Computed values

At the ωB97M-V//ωB97X-D3(BJ) level, gaseous Ta(SiH3)Cl3 (name: trichloro(silyl)tantalum) (remark: not checked against measurements) shows an adiabatic electron affinity (AEA) of 2.11 eV.
According to ωB97M-V//ωB97X-D3(BJ), gaseous CH2FCH=CH2 (name: 3-fluoropropene) (remark: not checked against measurements; the ion is at best metastable) has an adiabatic electron affinity EA_ad (anion fragments into a weakly bound complex) of -0.24 eV and an anion vertical detachment energy (anion consists of loosely bound fragments) of 3.31 eV.
At the ωB97M-V//ωB97X-D3(BJ) level, gaseous GaH2(NH2) (name: amidodihydridogallium) (remark: not checked against measurements; the ion is at best metastable) shows an adiabatic electron affinity (AEA) of -0.19 eV and an E(neutral) − E(anion) at the anion's equilibrium geometry of 0.57 eV.
At the r²SCAN-D4//ωB97X-D3(BJ) level, gaseous Ru(PhEt)(cod) (name: (1,5-cyclooctadiene)(ethylbenzene)ruthenium) (remark: not checked against measurements; the ion is at best metastable; a dipole-bound anion wouldn't show in this basis) shows an adiabatic electron affinity (AEA) of -0.18 eV.
At the ωB97M-V//ωB97X-D3(BJ) level, gaseous BCl2(NHMe) (name: dichloro(methylamino)borane) (remark: not checked against measurements; the ion is at best metastable; a dipole-bound anion wouldn't show in this basis) shows an adiabatic electron affinity (AEA) of -0.72 eV.
According to PBE0-D3(BJ)//ωB97X-D3(BJ), gaseous AsH2(OEt) (name: ethoxyarsine) (remark: not checked against measurements; the ion is at best metastable) has an adiabatic electron affinity (AEA) of -0.27 eV and an E(neutral) − E(anion) at the anion's equilibrium geometry of 0.85 eV.
According to B2GP-PLYP-D3(BJ)//ωB97X-D3(BJ), gaseous 1,3-C4F6 (name: hexafluoro-1,3-butadiene) (remark: spin-contaminated) has an adiabatic electron affinity (AEA) of 0.26 eV.
At the B2GP-PLYP-D3(BJ)//ωB97X-D3(BJ) level, gaseous Mo(C2H4) (name: (ethylene)molybdenum) (remark: not checked against measurements; a ground state's spin is unsure) shows an adiabatic electron affinity (AEA) of 0.45 eV and an E(neutral) − E(anion) at the anion's equilibrium geometry of 0.45 eV.
At the ωB97M-V//ωB97X-D3(BJ) level, gaseous YCl(NHMe) (name: chloro(methylamido)yttrium) (remark: not checked against measurements) shows an adiabatic electron affinity (AEA) of 1.10 eV.
At the ωB97M-V//ωB97X-D3(BJ) level, gaseous CrO2I (name: iododioxochromium) (remark: not checked against measurements) shows an adiabatic electron affinity (AEA) of 3.81 eV.
According to ωB97M-V//ωB97X-D3(BJ), gaseous TeHMe (name: hydrido(methyl)tellurium) (remark: not checked against measurements; the ion is at best metastable) has an adiabatic electron affinity EA_ad (anion fragments into a weakly bound complex) of -0.11 eV and an anion vertical detachment energy (anion consists of loosely bound fragments) of 2.06 eV.
At the B2GP-PLYP-D3(BJ)//ωB97X-D3(BJ) level, gaseous C2F5Br (name: bromopentafluoroethane) (remark: not checked against measurements) shows an adiabatic electron affinity (AEA) of 1.06 eV and an E(neutral) − E(anion) at the anion's equilibrium geometry of 3.32 eV.
At the B2GP-PLYP-D3(BJ)//ωB97X-D3(BJ) level, gaseous SnH3Et (name: ethyltrihydridotin) (remark: not checked against measurements; the ion is at best metastable) shows an adiabatic electron affinity (AEA) of -0.66 eV and an E(neutral) − E(anion) at the anion's equilibrium geometry of 0.84 eV.
According to ωB97M-V//ωB97X-D3(BJ), gaseous NiCl(thf) (name: chloro(tetrahydrofuran)nickel) (remark: not checked against measurements; a ground state's spin is unsure) has an adiabatic electron affinity EA_ad (anion fragments into a weakly bound complex) of 0.24 eV.
According to PBE0-D3(BJ)//ωB97X-D3(BJ), gaseous Rh(allyl) (name: (allyl)rhodium) (remark: not checked against measurements; more diffuse functions might bind the anion more) has an adiabatic electron affinity (AEA) of 0.27 eV and an E(neutral) − E(anion) at the anion's equilibrium geometry of 0.25 eV.
At the ωB97M-V//ωB97X-D3(BJ) level, gaseous Pt(CO)(PH3) (name: carbonyl(phosphine)platinum) (remark: not checked against measurements) shows an adiabatic electron affinity (AEA) of 0.08 eV.
According to r²SCAN-D4//ωB97X-D3(BJ), gaseous HfF2(NMe2)2 (name: bis(dimethylamido)difluorohafnium) (remark: not checked against measurements; the ion is at best metastable; a dipole-bound anion wouldn't show in this basis) has an adiabatic electron affinity (AEA) of -0.13 eV.
According to B2GP-PLYP-D3(BJ)//ωB97X-D3(BJ), gaseous TaS (name: tantalum monosulfide) (remark: not checked against measurements; includes a large, rough spin-orbit shift; a ground state's spin is unsure) has an adiabatic electron affinity (AEA) of 0.97 eV.
At the B2GP-PLYP-D3(BJ)//ωB97X-D3(BJ) level, gaseous GaH3(OMe2) (name: (dimethyl ether)trihydridogallium) (remark: not checked against measurements; the ion is at best metastable; a dipole-bound anion wouldn't show in this basis) shows an adiabatic electron affinity EA_ad (anion fragments into a weakly bound complex) of -0.27 eV.
At the ωB97M-V//ωB97X-D3(BJ) level, gaseous Co(NO)(PF3) (name: nitrosyl(trifluorophosphine)cobalt) (remark: not checked against measurements; spin-contaminated) shows an adiabatic electron affinity (AEA) of 1.63 eV.
At the ωB97M-V//ωB97X-D3(BJ) level, gaseous BMe2(StBu) (name: (tert-butanethiolato)dimethylborane) (remark: not checked against measurements; the ion is at best metastable) shows an adiabatic electron affinity (AEA) of -0.63 eV and an E(neutral) − E(anion) at the anion's equilibrium geometry of 0.25 eV.
According to PBE0-D3(BJ)//ωB97X-D3(BJ), gaseous BCl2(NH2) (name: aminodichloroborane) (remark: not checked against measurements; the ion is at best metastable; a dipole-bound anion wouldn't show in this basis) has an adiabatic electron affinity (AEA) of -0.58 eV.
At the PBE0-D3(BJ)//ωB97X-D3(BJ) level, gaseous In(NMe3) (name: (trimethylamine)indium) (remark: not checked against measurements; more diffuse functions might bind the anion more; the ion is at best metastable; a dipole-bound anion wouldn't show in this basis) shows an adiabatic electron affinity (AEA) of 0.14 eV.
At the ωB97M-V//ωB97X-D3(BJ) level, gaseous SiHNH (remark: not checked against measurements) shows an adiabatic electron affinity (AEA) of 1.71 eV.
According to CCSD(T)//ωB97X-D3(BJ), gaseous NbF2Cl2 (name: dichlorodifluoroniobium) (remark: not checked against measurements; a ground state's spin is unsure) has an adiabatic electron affinity (AEA) of 1.93 eV and an E(neutral) − E(anion) at the anion's equilibrium geometry of 2.53 eV.
According to ωB97M-V//ωB97X-D3(BJ), gaseous CF3CF2CHF2 (name: 1,1,1,2,2,3,3-heptafluoropropane) (remark: not checked against measurements; the ion is at best metastable) has an AEA to a markedly elongated anion structure of -0.19 eV and a vertical electron detachment energy of the strongly stretched anion of 3.32 eV.
According to r²SCAN-D4//ωB97X-D3(BJ), gaseous InCp (name: (cyclopentadienyl)indium) (remark: not checked against measurements; more diffuse functions might bind the anion more; the ion is at best metastable) has an adiabatic electron affinity (anion optimises to a rearranged structure) of -0.11 eV and a VDE of the rearranged anion of 0.24 eV.
According to ωB97M-V//ωB97X-D3(BJ), gaseous (CH3)3CC(OH)CHCO (remark: not checked against measurements) has an adiabatic electron affinity (anion optimises to a rearranged structure) of 2.82 eV.
At the ωB97M-V//ωB97X-D3(BJ) level, gaseous ZrOI (name: iodooxozirconium) (remark: not checked against measurements; spin-contaminated) shows an adiabatic electron affinity (AEA) of 1.62 eV.
At the ωB97M-V//ωB97X-D3(BJ) level, gaseous GeCl2(O2CH) (name: dichloro(formato)germanium) (remark: not checked against measurements) shows an adiabatic electron affinity (anion optimises to a rearranged structure) of 3.98 eV.
At the PBE0-D3(BJ)//ωB97X-D3(BJ) level, gaseous MoO2Me (name: methyldioxomolybdenum) (remark: not checked against measurements; a ground state's spin is unsure) shows an adiabatic electron affinity (AEA) of 1.88 eV and an E(neutral) − E(anion) at the anion's equilibrium geometry of 2.52 eV.
At the CCSD(T)//ωB97X-D3(BJ) level, gaseous ZnEt(OH) (name: ethyl(hydroxo)zinc) (remark: not checked against measurements; the ion is at best metastable) shows an adiabatic electron affinity (AEA) of -0.21 eV and an E(neutral) − E(anion) at the anion's equilibrium geometry of 0.41 eV.